Computed values

At the AM05 level, Pt3Co2 [Cmmm] shows a density of states within about 0.2 eV of the Fermi level of 1.004 states/eV per atom, a spin polarisation near the Fermi level of -63.72 % and a largest spin moment on one atom of 1.922 μB.

At the vdW-DF-C09 level, alpha-tantalum hemicarbide ((11-20) biaxial strain, ε = +1.5%) shows a density of states within about 0.2 eV of the Fermi level of 0.243 states/eV per atom.

According to r²SCAN, orthorhombic Li3Ag2Cu [Amm2] ((001) biaxial strain, ε = -1%) has a density of states within about 0.2 eV of the Fermi level of 0.297 states/eV per atom, an energy relative to the unstrained cell of 0.880 meV/atom and a mean in-plane stress, positive in tension of -0.750 GPa.

According to PBEsol, cubic Cu3AsSe4 [P-43m] (-2% [001] uniaxial strain) has a density of states within about 0.2 eV of the Fermi level of 0.414 states/eV per atom, an energy relative to the unstrained cell of 1.019 meV/atom and a uniaxial stress, positive in tension of -0.752 GPa.

At the rev-vdW-DF2 level, Ca3Ag2Ga [P4/mmm] (+2% biaxial strain in the (100) plane, other dimensions held) shows a density of states within about 0.2 eV of the Fermi level of 0.619 states/eV per atom.

At the PBEsol level, tetragonal Sr4CaZn [P4/mmm] ((001) biaxial strain, ε = -3.6%) shows a density of states within about 0.2 eV of the Fermi level of 1.066 states/eV per atom, an energy relative to the unstrained cell of 9.792 meV/atom and a mean in-plane stress, positive in tension of -1.139 GPa.

According to PBEsol, InB3P3As [Cm] (at 2 GPa) has a density of states within about 0.2 eV of the Fermi level of 0.070 states/eV per atom.

At the WC level, tetragonal LaCr2SiGeC [P4mm] shows a density of states within about 0.2 eV of the Fermi level of 0.750 states/eV per atom, a spin polarisation near the Fermi level of 12.56 % and a largest spin moment on one atom of 1.175 μB.

At the SOGGA level, orthorhombic Fe2Pd3Pt2Ni [Amm2] (-3% [010] uniaxial strain) shows a density of states within about 0.2 eV of the Fermi level of 1.017 states/eV per atom, a spin polarisation near the Fermi level of -34.88 %, a largest spin moment on one atom of 2.895 μB and a uniaxial stress, positive in tension of -10.04 GPa.

According to PBEsol, rhombohedral Ni3AgCu2Sb2 [R3m] has a density of states within about 0.2 eV of the Fermi level of 0.520 states/eV per atom.

At the HSE06 level, YMn2B2 [I4/mmm] shows a density of states within about 0.2 eV of the Fermi level of 0.315 states/eV per atom, a spin polarisation near the Fermi level of -5.25 % and a largest spin moment on one atom of 2.791 μB.

At the PBEsol level, hexagonal Ni6CuGe [P-6m2] (+2% [1-100] uniaxial strain) shows a density of states within about 0.2 eV of the Fermi level of 1.257 states/eV per atom, a spin polarisation near the Fermi level of -43.38 %, a largest spin moment on one atom of 0.264 μB, an energy relative to the unstrained cell of 2.631 meV/atom and a uniaxial stress, positive in tension of 3.913 GPa.

At the r²SCAN+SOC level, PdPtAgZn [I4/mmm] shows a density of states within about 0.2 eV of the Fermi level of 0.330 states/eV per atom.

According to HSE06, tetragonal MgHfPtZn [P4_2/mmc] has a density of states within about 0.2 eV of the Fermi level of 0.313 states/eV per atom.

At the PBEsol level, rhombohedral AgPd2Sn4 [R-3m] (at the lattice parameters of AgCu2Sn4) (remark: doubtful) shows a density of states within about 0.2 eV of the Fermi level of 0.337 states/eV per atom.

According to LDA, hexagonal Lu3RuGa2Zn3 [P-62m] has a density of states within about 0.2 eV of the Fermi level of 0.861 states/eV per atom.

According to LDA, cubic BaCuAlH6 [F-43m] has a density of states within about 0.2 eV of the Fermi level of 0.082 states/eV per atom.

According to r²SCAN+rVV10, 1T-platinum diselenide has a density of states within about 0.2 eV of the Fermi level of 0.142 states/eV per atom and an energy relative to the P21/c structure of -120.2 meV/atom.

According to PBEsol, cubic palladium monogermanide [F-43m] has a density of states within about 0.2 eV of the Fermi level of 0.462 states/eV per atom, a mean Fermi velocity of 9.254 10⁵ m/s and an energy relative to the Pnma structure of 552.8 meV/atom.

At the vdW-DF3-opt2 level, tetragonal RuIr8 [I4/mmm] (+3% [100] uniaxial strain) shows a density of states within about 0.2 eV of the Fermi level of 0.894 states/eV per atom.

At the r²SCAN level, Nb3CoNi2Si3 [P3m1] shows a density of states within about 0.2 eV of the Fermi level of 0.453 states/eV per atom.

According to r²SCAN-L, hexagonal HfRuGe [P-62m] has a density of states within about 0.2 eV of the Fermi level of 0.392 states/eV per atom.

According to rev-vdW-DF2, tetragonal MgPd6Ga [P4/mmm] has a density of states within about 0.2 eV of the Fermi level of 1.017 states/eV per atom.

At the LAK level, tetragonal TaNi6Cd [P4/mmm] ((001) biaxial strain, ε = -2%) shows a density of states within about 0.2 eV of the Fermi level of 0.874 states/eV per atom, an energy relative to the unstrained cell of 6.618 meV/atom and a mean in-plane stress, positive in tension of -4.176 GPa.